CaGe4O9 in C2 by DFT-r2SCAN → ΔHf -2.0 eV per atom